aqueous oxidation of the Si-Si bond of Si(OSiH3)(SiH3)(OH)-SiH3 (a cluster model of silicon with oxygen) by HO2⁻, microsolvated by 3 additional H2O, c(etchant) = 1 mol/L, oxidation in multiple steps by ωB97M-V/C-PCM//B3LYP-D4 (remark: this method missed its lab check) → Gibbs energy of the reactant complex relative to the separated reactants (25 °C) -20.4 kJ/mol, Gibbs energy of the first transition state relative to the separated reactants (Si-O forms, 25 °C) 7.9 kJ/mol, Gibbs energy of the intermediate relative to the separated reactants (adduct, 25 °C) -20.0 kJ/mol, Gibbs energy of the second transition state relative to the separated reactants (Si-O forms, Si-Si breaks, O-O breaks and H transfer, 25 °C) 3.2 kJ/mol, Gibbs energy of the product complex relative to the separated reactants (25 °C) -568.9 kJ/mol
reaction between adsorbed PtF and adsorbed H giving adsorbed Pt and adsorbed HF on Si-terminated PtSi(011) (indexed with b < a < c) by RPBE//rev-vdW-DF2 → activation barrier from the separately adsorbed reactants 1.62 eV
a-GaZnO (Ga:Zn = 1:1), Ga atom (bonded to 4 O at 1.83 to 1.88 Å), sample 1, generated by quenching, no defect introduced by r2SCAN with semicore states (remark: such values missed their lab check; a learned potential made the glass) → quadrupole coupling C_Q of ⁷¹Ga 22.2 MHz
4H-SiC(0001), with one OH on each top Si atom, C atom (bonded to 3 H and Al; one of 2 alike) of intact adsorbed AlMe2Cl, coverage 1.02 per nm² by HSE06 ΔSCF on r2SCAN+rVV10 geometries (remark: its lab check passed, but had no case like this; an idealized termination) → core-level C 1s binding energy (from the vacuum level of the adsorbate-free surface, calibrated to one measured line) 287.60 eV, core-level C 1s binding-energy shift (relative to the substrate's own line) -0.25 eV
monoclinic HfO2, Rh-on-Hf substitution (Rh_Hf), lowest formation energy configuration for each q by r2SCAN (remark: the supercell may bias an open shell's anisotropy; not checked against measurements) → slope of the formation energy with tensile biaxial strain in the (001) plane (charge 0) 107 meV/%, slope of the formation energy with tensile strain under uniaxial stress along [100] (charge 0) -2 meV/%
Al7BN8 in Cm, In on Al's site, an ordered alloy, on the 4b site with 4 N neighbours at a mean 1.90 Å by HSE06 (remark: a charge may not be stable; the carriers may be the host's own) → lowest stable charge -2 e
B impurity at the hcp Ru (11-24)[1-100] symmetric tilt GB, at interstitial sites, 3.1 atoms nm⁻² of solute by r2SCAN → shortest B-Ru distance 2.16 Å, Bader charge of the B solute -0.16 e, expansion normal to the boundary, relative to the clean one 0.10 Å
the gas-phase ion-pair formation e⁻ + W(O)H2 → W(O)H⁺ + H⁻ + e⁻ by PBE0-D3(BJ)//ωB97X-D3(BJ) (remark: not checked against measurements) → thermochemical threshold energy at 0 K 10.56 eV